Computed values

DFT-r2SCAN gives the (10-2) surface of ScWB4 (P2/m) a surface energy γ of 2.68 J m-2.
DFT-r2SCAN predicts that tetragonal ordered Hg₀.₅Zn₀.₅SiP₂(121) (#82) has a surface energy γ of 0.90 J m-2.
r2SCAN+rVV10 predicts that cubic ordered BiSb₀.₅As₀.₅(100) (#227) (remark: perhaps lowered by a distortion) has a surface energy γ of 0.42 J m-2.
DFT-r2SCAN gives monoclinic Bi₃LuO₆(211̄) (#13) a surface energy γ of 0.51 J m-2.
r2SCAN+rVV10 gives rhombohedral In₂Ta₂CS₂(0001) (#166) a surface energy γ of 0.44 J m-2.
DFT-r2SCAN predicts that the (10-11) surface of Mn6Sc2S9 (P-31m) has a surface energy γ of 0.68 J m-2.
DFT-r2SCAN predicts that the (111) surface of Sc4Ru2ZnAl (P4/mmm) has a surface energy γ of 1.67 J m-2.
DFT-r2SCAN predicts that paracostibite CoSbS(001) (no spin) has a surface energy γ of 0.79 J m-2.
r2SCAN+rVV10 predicts that orthorhombic InZnGeN₃(310) (#20) has a surface energy γ of 1.92 J m-2.
DFT-r2SCAN predicts that monoclinic Mn₃LiGe₂Te₆(131) (#12) has a surface energy γ of 0.28 J m-2.
r2SCAN+rVV10 predicts that orthorhombic Zn₃AsI₃(122) (#25) has a surface energy γ of 0.38 J m-2.
DFT-r2SCAN gives orthorhombic Ru₃BaO₆(013) (#63) (remark: may be polar) a surface energy γ of 1.05 J m-2.
DFT-r2SCAN gives orthorhombic ordered Ge₀.₅Si₀.₅O₂(110) (#65) a surface energy γ of 1.29 J m-2.
r2SCAN+rVV10 gives monoclinic AgTe₇(101̄) (#5) (remark: may be polar) a surface energy γ of 0.31 J m-2.
DFT-r2SCAN predicts that orthorhombic LaSiP₃(110) (#33) has a surface energy γ of 0.61 J m-2.
DFT-PBEsol predicts that hexagonal BeHf₃B₅(101̄1) (#189) has a surface energy γ of 3.76 J m-2.